First-principles data

At the HSE06 on r2SCAN geometries level, an O atom (bonded to 1 Ga and 2 Zn; 2.90 Å from the defect) at interstitial H (charge +1; as a hydroxyl; nearest metals Zn at 2.4 Å, In at 2.7 Å, Zn at 2.9 Å, Ga at 3.0 Å and Zn at 3.0 Å) in a-InGaZnO₄ (cooling rate 3 K/ps) (remark: such values missed their lab check; a learned potential made the glass; includes a lasting rearrangement of the glass) shows a ¹⁷O QCC (C_Q) of 3.58 MHz.